formula; system; method; remark; electric field across the film thickness (negative when opposing the polarisation) [MV/cm]
shorted ferroelectric capacitor with P4mm BaTiO3(001) meeting the terminal Ru plane of RuAl(001) at both interfaces; abrupt interfaces, CsCl-type RuAl strained to match a single-domain, BaO-terminated film of 17 cation planes; RPBE on r²SCAN+rVV10 geometries; "not checked against measurements; the electrode is strained by up to 5.9%; carriers spilled into the film in r2SCAN+rVV10, so barriers and fields reflect a pinned band edge, not the interface"; -0.6